compound & symmetry & case & theory & remark & result \\
\hline
Al$_3$Ga$_5$P$_2$As$_6$ & Pm & neutral P monovacancy (next to 2 Al and 2 Ga), 32-atom cell & DFT (PBEsol) & doubtful & total magnetization of the cell 0.333 Bohr magnetons; largest atomic spin magnetic moment 0.033 Bohr magnetons \\
Sc6Se2TeS3 & C2 & - & PET-OMAD-S (machine-learned potential) & - & E$_{form}$ -1.76 eV/atom \\
(11-20)-oriented ZnPd$_2$Ba$_6$ surface & P-31m & 7.9 Å film & DFT (PBEsol) & - & specific surface energy 0.47 J/m² \\
MgCdZn2Se4 & Cm & (010) surface, 8.2 Å film & HSE06 hybrid DFT & - & mean NN distance 2.459 Å; slab thickness between the outermost nuclei 6.659 Å; shortest interatomic distance 2.393 Å \\
CdYbNa$_2$Sb$_2$ & Pmc2$_1$ & - & N12 & 4f levels left out & theoretical gap between the highest occupied and lowest unoccupied levels 0.159 eV \\
(11-20)-oriented V$_3$ZrC$_4$ surface & R-3m & 6.0 Å film & HSE06 hybrid DFT & doubtful: it includes the strain energy of another functional's geometry & specific surface energy 2.89 J/m² \\
(1 0 0)-oriented AgCaSr surface & I4mm & 7.6 Å film & r2SCAN meta-GGA & doubtful: the cells may differ in a second way, such as a distortion that only some of them made, so their differences needn't come from the stated change & E$_{vac}$ − E$_F$ 2.82 eV \\
WTaS$_2$Se$_2$ & - & neutral Se monovacancy (next to 1 Ta and 2 W) in a sheet, 36-atom cell & DFT (PBEsol) & doubtful: the cell isn't fully relaxed & DOS within ~0.4 eV of E$_F$ 0.419 states/eV per atom \\
(11-20)-oriented ZnHg$_3$CdTe$_5$ surface & R3m & 6.8 Å film & r2SCAN+D3(BJ) & - & electron affinity 3.92 eV \\
Y3ScIn2N6 & Pmmm & - & DFT (PBEsol) & - & B$_0$ 176 GPa \\
Fe2P2O7 & P21/c & (010) surface, 9.8 Å film & r2SCAN meta-GGA & - & electron affinity 3.53 eV \\
Ti4SnSiN2 & P-6m2 & Cl substituting for N, 1 in 8 & DFT-LDA & doubtful: it includes the strain energy of another functional's geometry & energy of substitution 4.17 eV \\
Nd2CN2O2 & P-3m1 & - & mTASK & - & largest atomic spin magnetic moment 2.876 Bohr magnetons \\
(1 1 0)-oriented Zn$_2$ZrSc surface & Fm-3m & 11.6 Å film & HSE12s+SOC & doubtful: it includes the strain energy of another functional's geometry & specific surface energy 1.57 J/m² \\
RhIr$_4$La$_2$Ge$_3$ & P-4m2 & neutral Ir on the Ge site (4-fold site), 30-atom cell & SCAN+rVV10 & - & DOS within ~0.4 eV of E$_F$ 0.602 states/eV per atom \\
Sc2Pt2Ga3Al & Cm & - & optB88-vdW & doubtful: it includes the strain energy of another functional's geometry & E$_{form}$ -0.90 eV/atom \\
(1 0 0)-oriented Pt$_2$FeTi surface & I4/mmm & 7.7 Å film & r2SCAN meta-GGA & doubtful & magnetic moment 0.57 μ_B/atom \\
TiAgCuAl9 & P4mm & neutral Ag-on-Al antisite (next to 8 Al and 4 Ti), 24-atom cell & DFT (PBEsol) & - & DOS within ~0.4 eV of E$_F$ 0.443 states/eV per atom \\
PbCuAsO$_4$ & P-1 & neutral O self-interstitial, 28-atom cell & vdW-DF-cx & - & total magnetization of the cell 2 Bohr magnetons; largest atomic spin magnetic moment 0.497 Bohr magnetons \\
TiPbO$_3$ & P2$_1$/m & neutral Pb monovacancy, 30-atom cell, from the pure elements & r2SCAN+rVV10 & - & formation enthalpy 4.79 eV \\
MgHg2Zn5S8 & P3m1 & neutral Hg vacancy (site 1 of 2), 48-atom cell, from the pure elements & r2SCAN+D3(BJ)-ATM & - & formation enthalpy 2.40 eV \\
AlGaPd$_2$Mg$_4$ & P-6m2 & Au at the Pd position (next to 3 Al and 8 Mg), 1 in 8 & r2SCAN meta-GGA & doubtful & DOS within ~0.4 eV of E$_F$ 0.237 states/eV per atom \\
Sr$_4$SbBr$_5$ & C2/m & neutral Br monovacancy (site 3 of 3), 30-atom cell, from the pure elements & r2SCAN+rVV10 & doubtful: it includes the strain energy of another functional's geometry & formation enthalpy 4.59 eV \\
(0 1 0)-oriented ZnMg$_2$Te$_3$ surface & Cc & 6.7 Å film & HSEsol & - & theoretical energy gap 2.78 eV \\
LaMn2GeSi & I4mm & (100) surface, 4.0 Å film & DFT (PBEsol) & - & magnetic moment 1.01 μ_B/atom \\
AlRu$_4$Nb$_2$Ti & R-3m & neutral Ti on the Nb site, 32-atom cell & r2SCAN meta-GGA & - & DOS within ~0.4 eV of E$_F$ 0.432 states/eV per atom \\
In$_3$Y$_9$O$_2$ & P-3m1 & neutral Y monovacancy (14-fold site), 28-atom cell, from the pure elements & mBEEF & doubtful: it includes the strain energy of another functional's geometry & formation enthalpy 0.73 eV \\
Sn$_5$AgSr$_2$ & I4mm & neutral interstitial H, 32-atom cell & r2SCAN meta-GGA & - & maximum displacement of a host atom from its unrelaxed position 0.229 Å \\
YB$_6$ & Pm-3m & Sb at the Y position, 1 in 8 & DFT (PBEsol) & - & energy of substitution 6.55 eV \\
(0 0 1)-oriented CoZr$_2$Ge surface & P2$_1$/m & 13.7 Å film & SOGGA & - & E$_{vac}$ − E$_F$ 2.90 eV \\
Zn$_4$Mg$_6$Sr & P-6m2 & neutral Mg monovacancy (11-fold site), 33-atom cell & optB88-vdW & - & DOS within ~0.4 eV of E$_F$ 0.405 states/eV per atom \\
Hg$_4$BeTe$_5$ & - & film with its surfaces parallel to the (010) planes, about 9 Å thick (on the ordered crystal's own axes) & WC & - & E$_{vac}$ − E$_{VBM}$ 4.92 eV \\